Computed values

r2SCAN gives Sc2RhIr4AlB2 (P4/mbm) a volume of 13.2 Å³ per atom.